zinc phosphorus triselenide (Zn2P2Se6) in C2/m, no. 12 by a fit to the RPA's screening (on r²SCAN's bands) => inverse range of the screening 1.23 Å⁻¹
L10 ZnPt by r²SCAN+rVV10 => width of the hyperbolic range of photon energy 0.00 eV, chroma C* 5, lightness L* 80, redness a* 0.00, yellowness b* 5, least plasma energy over polarisations 6.87 eV